Computed values

compound & system & method & remark & XPS chemical shift ΔE$_b$ of the In 3d level relative to its mean in the defect-free film [eV] \\
\hline
amorphous form of InGaZnO$_4$ & In atom (neighbours O at 2.05, 2.11, 2.15, 2.17 and 2.20 Å; nearest metal Zn at 3.01 Å; 2.26 Å from the defect) at an O vacancy (charge +2; the missing O was bonded to 2 In, 1 Ga and 1 Zn; nearest metals In at 2.3 Å, In at 2.3 Å, Zn at 2.5 Å, Ga at 2.9 Å and Ga at 3.2 Å) & LAK ΔSCF on r2SCAN geometries & not checked against measurements; a learned potential made the glass; without the cell's charged background, about 0.2 eV higher per unit of positive charge & 0.48 \\